First-principles data

| crystal | symmetry | system | theory | remark | result | measured |
|---|---|---|---|---|---|---|
| Sn2InCuO6 | R3 | -1.5% axial strain in the [0001] direction | PBEsol | - | density of states within about 0.2 eV of the Fermi level 0.728 states/eV per atom; energy relative to the unstrained cell 1.092 meV/atom; uniaxial stress, positive in tension -1.590 GPa | - |
| InY4Te2S | I4/mmm | - | vdW-DF2 | - | density of states within about 0.2 eV of the Fermi level 0.327 states/eV per atom | - |
| tetragonal Cr2B | - | (001)-plane biaxial strain: -1% | WC | - | density of states within about 0.2 eV of the Fermi level 0.847 states/eV per atom | - |
| MnCo2Sn | Fm-3m | +1% biaxial strain in the (111) plane | HSE06 | - | density of states within about 0.2 eV of the Fermi level 0.596 states/eV per atom; spin polarisation near the Fermi level -53.72 %; largest spin moment on one atom 3.826 μB | unstrained MnCo2Sn (L2_1, Fm-3m): ordered moment 4 μB (for Mn) |
| inverse Heusler Mn2CoGe | F-43m | - | r²SCAN-L | doubtful | density of states within about 0.2 eV of the Fermi level 0.636 states/eV per atom; mean Fermi velocity 1.837 10⁵ m/s; spin polarisation near the Fermi level 99.29 %; largest spin moment on one atom 3.009 μB | - |
| Ru2B3 | P63/mmc | - | OFR2 | - | density of states within about 0.2 eV of the Fermi level 0.203 states/eV per atom | - |
| AgFr2Cl6 | Fm-3m | - | PBEsol | - | density of states within about 0.2 eV of the Fermi level 0.530 states/eV per atom | - |
| Y3ScGeBiTe2 | Pm | - | LDA | - | density of states within about 0.2 eV of the Fermi level 0.331 states/eV per atom | - |
| AlMo6Si | P4/mmm | - | PBEsol | - | density of states within about 0.2 eV of the Fermi level 0.840 states/eV per atom | - |
| Zr2SiC | P6_3/mmc | - | v2-sregTM | - | density of states within about 0.2 eV of the Fermi level 0.368 states/eV per atom | - |
| Ni2PtFe2Mn | Pmmm | - | TASK | - | density of states within about 0.2 eV of the Fermi level 0.604 states/eV per atom; spin polarisation near the Fermi level -57.35 %; largest spin moment on one atom 3.806 μB | - |
| Er2NO | R-3m | - | r2SCAN | not the ground state | density of states within about 0.2 eV of the Fermi level 0.804 states/eV per atom; mean Fermi velocity 2.357 10⁵ m/s; spin polarisation near the Fermi level -79.60 %; largest spin moment on one atom 2.773 μB | - |